Computed values

Compound	Symmetry	Method	Result
TaCoSi	Cmcm	hybrid DFT (HSE06)	theoretical band-gap energy 0.00 eV
tetragonal TaVSn2	I4mm	PET-OMAD-S (machine-learned potential)	E_form -0.01 eV per atom
rhombohedral CaRhZn2	R3m	PET-MAD-S 1.6 (machine-learned potential)	B0 64 GPa
Ti8CuRuRh2	I4/mmm	DFT (r2SCAN)	atomic volume 15.2 Å^3/atom